Calculated properties

Compound; System; Functional; Remark; Result
freestanding (001)-oriented ZrO₂ thin film 6 cation layers thick, cut from the ferroelectric orthorhombic Pca2_1 phase; polar axis c, 1×2 cell, with 2 × (OH⁻ added on the positive face and H⁺ added on the negative face), doped with 2 Lu for Zr and 1 O vacancy per 53 Å² cell, dopants in the outermost cation layer at the polarization's negative face; one-shot HSE06 on r2SCAN+rVV10 orbitals and geometries; not checked against measurements; solution energy (taking up bixbyite Lu2O3 and giving off monoclinic ZrO2) -0.250 eV per Lu
freestanding (100)-oriented HfO₂ thin film 6 cation layers thick, cut from the ferroelectric orthorhombic Pca2_1 phase; polar axis c, 1×2 cell, bare, doped with 2 Lu for Hf and 1 O vacancy per 51 Å² cell, dopants in the outermost cation layer; one-shot HSE06 on r2SCAN+rVV10 orbitals and geometries; "not checked against measurements; the doped film is only metastable"; solution energy (taking up bixbyite Lu2O3 and giving off monoclinic HfO2) 0.229 eV per Lu